| compound | space group | functional | volume per atom [Å³ per atom] |
|---|---|---|---|
| PtCoO2 | R-3m, #166 | DFT (PBEsol) | 10.1 |